{"formula": "Si0.5Ge0.5(100)-2×1 capped with one Cl per dimer atom", "case": "etch step Cl(g) → Cl (on the site's own Ge), with none of the surface's bonds parted, though Ge-Ge is stretched to 3.0 Å (the first reaction of Cl• near the Ge-Si dimer bond of (*Ge)2(*SiCl)GeCl), initial Ge coordination: Cl at 2.16, Ge at 2.44, Ge at 2.45, Si at 2.47 Å, lateral cell area 1.22 nm²", "xc": "HSE06-D3(BJ)//r²SCAN+rVV10 with a ωB97M-V cluster correction", "remark": "not checked against measurements; one random arrangement of the alloy; without the halogen atom's spin-orbit coupling", "adsorption energy before reaction (negative if bound) [eV]": -0.10}
{"formula": "fluorinated α-Al2O3(0001), with 10.2 F per nm²", "case": "ligand transfer F* + TiCl4 → Cl* + TiFCl3, which hands Cl to a top Al atom (originally bonded to 2 O and 2 F; already with 1 Cl in place of as many F), 1.37 nm² cell", "xc": "rev-vdW-DF2//r²SCAN+rVV10", "remark": "not checked against measurements; the starting surface has a lower form", "adsorption energy before reaction (negative if bound) [eV]": -0.64, "reaction energy (from the separated reactants to the separated products) [eV]": 1.04}
{"formula": "α-cristobalite SiO2(101) slab terminated by 4.9 single Si–OH groups per nm² of surface", "case": "etch step (*O)SiF2(CH3) + HCl(g) → *OH + SiClF2(CH3)(g) (HCl breaking the last Si-O back bond), 1.63 nm² surface cell", "xc": "HSE06-D3(BJ)//r²SCAN+rVV10", "remark": "not checked against measurements", "adsorption energy before reaction (negative if bound) [eV]": -0.38, "reaction energy (from the separated reactants to the separated products) [eV]": 0.52, "reaction energy (from the separated reactants to the adsorbed products, before desorption) [eV]": 0.14, "desorption energy of the gaseous product [eV]": 0.38}
{"formula": "dimer-reconstructed Si(100)-(2×1) surface with each dimer atom capped by one Cl", "case": "etch step (*Si)2(*SiCl)GeCl + Cl(g) → (*Si)(*SiCl)GeCl2 + *Si• (Cl• breaking the Ge-Si back bond, from the Ge side; Ge in place of the reacting Si atom), 1.18 nm² surface cell", "xc": "RPBE//r²SCAN+rVV10", "remark": "not checked against measurements; without the halogen atom's spin-orbit coupling", "adsorption energy before reaction (negative if bound) [eV]": -0.14, "reaction energy (from the separated reactants to the product) [eV]": -0.47}
{"formula": "β-Ga2O3(010) hydroxylated to 5.8 terminal OH and 5.8 bridging OH per nm²", "case": "etch step HBr(g) → Br (on 1 Ga) + H (on 1 OH) (HBr splitting its H-Br bond, starting over Ga and O), 1.37 nm² surface cell", "xc": "RPBE//r²SCAN+rVV10", "remark": "not checked against measurements", "adsorption energy before reaction (negative if bound) [eV]": 0.23}
{"formula": "H-terminated Ge(111) with one H per top-layer Ge atom", "case": "etch step (*Ge)SiCl3 + Cl(g) → *Ge• + SiCl4(g) (Cl• breaking the last Si-Ge back bond, from the Si side), 1.25 nm² surface cell", "xc": "RPBE//r²SCAN+rVV10", "remark": "not checked against measurements; the gas has taken charge in one state, which semilocal DFT tends to put too low; without the halogen atom's spin-orbit coupling", "adsorption energy before reaction (negative if bound) [eV]": -0.37}
{"formula": "α-AlF3(01-12) at its fivefold site", "case": "ligand transfer F* + Ga(NMe2)3 → NMe2* + GaF(NMe2)2, which hands NMe2 to a top Al atom (originally bonded to 5 F), 1.92 nm² cell", "xc": "r²SCAN+rVV10", "remark": "not checked against measurements", "adsorption energy before reaction (negative if bound) [eV]": -3.50, "reaction energy (from the separated reactants to the adsorbed products, before desorption) [eV]": -2.68, "reaction energy (from the separated reactants to the separated products, in the surface's lowest form found) [eV]": 0.49}
{"formula": "pristine monoclinic WO3(001)", "case": "etch step *W + *OH + HF(g) → *W-F + H2O(g) (HF turning OH into H2O; once the site has reacted with 1 HF), 1.08 nm² surface cell", "xc": "HSE06-D3(BJ)//r²SCAN+rVV10", "remark": "not checked against measurements", "adsorption energy before reaction (negative if bound) [eV]": -0.49, "reaction energy (from the separated reactants to the separated products) [eV]": 1.37, "reaction energy (from the separated reactants to the separated products, at the best site found) [eV]": 0.09, "reaction energy (from the separated reactants to the adsorbed products, before desorption) [eV]": -0.66}
{"formula": "(0001) LaF3 surface", "case": "ligand transfer F* + AlCl(CH3)2 → CH3* + AlFCl(CH3), which hands CH3 to a top La atom (originally bonded to 9 F; already with 1 CH3 in place of as many F), 1.33 nm² surface cell", "xc": "ωB97M-V//r²SCAN+rVV10", "remark": "not checked against measurements", "adsorption energy before reaction (negative if bound) [eV]": -1.89, "reaction energy (from the separated reactants to the adsorbed products, before desorption) [eV]": -0.26}
{"formula": "β-Si3N4(0001) with 6.0 NH2 and 6.0 NH per nm²", "case": "reaction N-H* + ScCp3 → N-Sc(C5H5)2* + CpH (first ligand exchange), 1.50 nm² cell", "xc": "r²SCAN+rVV10", "remark": "not checked against measurements; a ligand has slipped in that state", "adsorption energy before reaction (negative if bound) [eV]": -1.01}
{"formula": "(100)-oriented β-ZrF4 surface", "case": "ligand transfer F* + Zn(CH3)2 → CH3* + ZnF(CH3), which hands CH3 to a top Zr atom (originally bonded to 6 F), 1.54 nm² surface cell", "xc": "HSE06-D3(BJ)//r²SCAN+rVV10", "remark": "not checked against measurements", "adsorption energy before reaction (negative if bound) [eV]": -0.54, "reaction energy (from the separated reactants to the separated products) [eV]": 1.19, "reaction energy (from the separated reactants to the adsorbed products, before desorption) [eV]": -0.66, "desorption energy of the gaseous product [eV]": 1.84}
{"formula": "β2(2×4) GaAs (001) slab with an otherwise bare surface", "case": "reaction AsH2C(CH3)3(g) + Cl* → AsHC(CH3)3* + HCl(g) (exchange with a surface group; the molecule's H atom bonds to the surface group's Cl atom, and the rest of the molecule stays on the surface) at a surface Ga atom at the trench's edge, As-H at a neighbouring site, 2.55 nm² periodic surface cell", "xc": "ωB97M-V//r²SCAN+rVV10", "remark": "not checked against measurements", "adsorption energy before reaction (negative if bound) [eV]": -1.20, "reaction energy (from the separated reactants to the separated products) [eV]": 0.25, "reaction energy (from the separated reactants to the adsorbed products, before desorption) [eV]": -0.25, "desorption energy of the gaseous product [eV]": 0.50}
{"formula": "4H-SiC(0001) fully terminated by OH on the top-layer Si atoms, one per atom", "case": "reaction O-H* + ZnEt2 → O-ZnEt* + C2H6 (first ligand exchange), 0.98 nm² supercell", "xc": "RPBE//r²SCAN+rVV10", "remark": "not checked against measurements; on the hexagonally stacked one of this polytype's two terraces", "adsorption energy before reaction (negative if bound) [eV]": 0.36, "reaction energy (from the separated reactants to the separated products) [eV]": -1.02, "reaction energy (from the separated reactants to the adsorbed products, before desorption) [eV]": -0.81, "desorption energy of the gaseous product [eV]": -0.21}
{"formula": "(100) HfF4 surface", "case": "ligand transfer F* + In(CH3)3 → CH3* + InF(CH3)2, which hands CH3 to a top Hf atom (originally bonded to 6 F), 1.52 nm² surface cell", "xc": "r²SCAN+rVV10", "remark": "not checked against measurements", "adsorption energy before reaction (negative if bound) [eV]": -1.16, "reaction energy (from the separated reactants to the separated products) [eV]": 0.97, "reaction energy (from the separated reactants to the adsorbed products, before desorption) [eV]": -1.18, "desorption energy of the gaseous product [eV]": 2.15}
{"formula": "Cu(110) surface, no adsorbates or surface termination groups", "case": "reaction NH3 → NH2* + H* (dissociative adsorption), 1.08 nm² surface cell", "xc": "r²SCAN+rVV10", "remark": "not checked against measurements", "adsorption energy before reaction (negative if bound) [eV]": -1.02, "reaction energy (from the separated reactants to the product) [eV]": -0.75, "reaction energy (from the separated reactants to the product, at the best site found) [eV]": -0.98}
{"formula": "ScF3(100) at its fivefold site", "case": "ligand transfer F* + Al(CH3)3 → CH3* + AlF(CH3)2, which hands CH3 to a top Sc atom (originally bonded to 5 F), 1.62 nm² cell", "xc": "ωB97M-V//r²SCAN+rVV10", "remark": "not checked against measurements", "adsorption energy before reaction (negative if bound) [eV]": -1.90, "reaction energy (from the separated reactants to the separated products) [eV]": 0.65}
{"formula": "amorphous Ta2O5 with 4.7 OH per nm²", "case": "reaction O-Hf(NMe2)3* + H2O → O-Hf(NMe2)2(OH)* + HNMe2 (co-reactant's ligand exchange; following O-H* + Hf(NMe2)4 → O-Hf(NMe2)3* + HNMe2; the grafted Hf is bonded to one O and one OH of the surface), 1.27 nm² cell", "xc": "RPBE//r²SCAN+rVV10", "remark": "not checked against measurements; one patch of a glass that a learned potential made; the starting surface has a lower form", "adsorption energy before reaction (negative if bound) [eV]": -0.13}
{"formula": "bare Cu2O(111)", "case": "reaction WF6 → WF5* + F* (dissociative adsorption), 1.24 nm² supercell", "xc": "r²SCAN+rVV10", "remark": "not checked against measurements; includes a rearrangement of the surface; other bonds change too", "adsorption energy before reaction (negative if bound) [eV]": -1.50}
{"formula": "(111) CaF2 surface", "case": "ligand transfer F* + SiHCl(CH3)2 → Cl* + SiHF(CH3)2, which hands Cl to a top Ca atom (originally bonded to 7 F), 1.52 nm² surface cell", "xc": "r²SCAN+rVV10", "remark": "not checked against measurements", "adsorption energy before reaction (negative if bound) [eV]": -0.42, "reaction energy (from the separated reactants to the separated products) [eV]": -0.58, "reaction energy (from the separated reactants to the adsorbed products, before desorption) [eV]": -1.04, "desorption energy of the gaseous product [eV]": 0.46}
{"formula": "bare (001) surface of monoclinic ZrO2", "case": "etch step CH3F(g) → CH3 (on 1 O) + F (on 2 Zr) (CH3F breaking its C-F bond), 1.07 nm² surface cell", "xc": "r²SCAN+rVV10", "remark": "not checked against measurements; the surface is metastable, as it has a lower form", "adsorption energy before reaction (negative if bound) [eV]": -0.90, "reaction energy (from the separated reactants to the product) [eV]": -2.72}
{"formula": "fluorinated (10-10)-oriented wurtzite ZnO, fluorine areal density 11.9×10¹⁴ cm⁻²", "case": "ligand transfer F* + HfCl4 → Cl* + HfFCl3, which hands Cl to a top Zn atom (originally bonded to 4 F and 1 O), 1.34 nm² surface cell", "xc": "r²SCAN+rVV10", "remark": "not checked against measurements; the surface is metastable, as it has a lower form", "adsorption energy before reaction (negative if bound) [eV]": -2.07, "reaction energy (from the separated reactants to the separated products) [eV]": -0.74, "reaction energy (from the separated reactants to the adsorbed products, before desorption) [eV]": -2.34, "desorption energy of the gaseous product [eV]": 1.60}
{"formula": "clean AlAs(110) slab", "case": "reaction Si2H6(g) → SiH3* + SiH3* (dissociative adsorption; SiH3 goes to the Al atom and SiH3 to the As atom) at two bonded surface atoms (bare Al and bare As), 1.36 nm² supercell", "xc": "RPBE//r²SCAN+rVV10", "remark": "not checked against measurements", "adsorption energy before reaction (negative if bound) [eV]": 0.09, "reaction energy (from the separated reactants to the product) [eV]": -0.12}
{"formula": "clean GaSb(110) surface", "case": "etch step HF(g) → F (on 1 Ga) + H (on 1 Sb) (HF splitting its H-F bond, starting over Ga and Sb), 1.58 nm² surface cell", "xc": "rev-vdW-DF2//r²SCAN+rVV10", "remark": "not checked against measurements", "adsorption energy before reaction (negative if bound) [eV]": -0.39, "reaction energy (from the separated reactants to the product) [eV]": -0.39}
{"formula": "LiF(100)", "case": "ligand transfer F* + BFCl2 → Cl* + BF2Cl, which hands Cl to a top Li atom (originally bonded to 5 F), 1.18 nm² cell", "xc": "ωB97M-V//r²SCAN+rVV10", "remark": "not checked against measurements", "adsorption energy before reaction (negative if bound) [eV]": -0.93, "reaction energy (from the separated reactants to the separated products) [eV]": -0.39, "reaction energy (from the separated reactants to the adsorbed products, before desorption) [eV]": -0.71, "desorption energy of the gaseous product [eV]": 0.32}
{"formula": "clean NiAl(110)", "case": "etch step CH3Cl(g) → CH3 (on 1 Al) + Cl (on 1 Al and 2 Ni) (CH3Cl breaking its C-Cl bond), 0.92 nm² surface cell", "xc": "RPBE//r²SCAN+rVV10", "remark": "not checked against measurements", "adsorption energy before reaction (negative if bound) [eV]": 0.12, "reaction energy (from the separated reactants to the product) [eV]": -0.22, "energy of the same dissociation (from the separated reactants to its lowest product found, which may be bonded otherwise than in the equation) [eV]": -0.20}
{"formula": "H-covered (0001) surface of InN", "case": "reaction Zn(C2H5)2(g) + H* → ZnC2H5* + C2H6(g) (exchange with a surface group; the molecule's C atom bonds to the surface group's H atom, and the rest of the molecule stays on the surface) at a surface In atom, θ_H = 0.75 ML, cell area 1.30 nm²", "xc": "rev-vdW-DF2//r²SCAN+rVV10", "remark": "not checked against measurements", "adsorption energy before reaction (negative if bound) [eV]": -0.89, "reaction energy (from the separated reactants to the separated products) [eV]": -1.42}
{"formula": "H-covered AlN(0001) surface with (2×2) periodicity and N adatoms", "case": "reaction Ga(C2H5)3(g) + H* → Ga(C2H5)2* + C2H6(g) (exchange with a surface group; the molecule's C atom bonds to the surface group's H atom, and the rest of the molecule stays on the surface) at a surface N adatom, 1.00 nm² surface cell", "xc": "r²SCAN+rVV10", "remark": "not checked against measurements", "adsorption energy before reaction (negative if bound) [eV]": -1.21, "reaction energy (from the separated reactants to the separated products) [eV]": -1.24, "reaction energy (from the separated reactants to the adsorbed products, before desorption) [eV]": -1.62, "desorption energy of the gaseous product [eV]": 0.38}
{"formula": "clean GaN(11-20)", "case": "reaction Zn(C2H5)2(g) → ZnC2H5* + C2H5* (dissociative adsorption; ZnC2H5 goes to the N atom and C2H5 to the Ga atom) at two bonded surface atoms (bare Ga and bare N), 1.14 nm² cell", "xc": "r²SCAN+rVV10", "remark": "not checked against measurements", "adsorption energy before reaction (negative if bound) [eV]": -1.50, "reaction energy (from the separated reactants to the product) [eV]": -2.20}